WPt3Zn2 (P4/mmm)
functional: r2SCAN
calculated band gap with spin-orbit coupling: 0.00 eV

SrAlSi2 (P-3m1)
functional: r2SCAN
states at the Fermi level per eV per atom of its element (Sr 4d): 0.21
states at the Fermi level per eV per atom of its element (Al 3p): 0.024
states at the Fermi level per eV per atom of its element (Si 3p): 0.15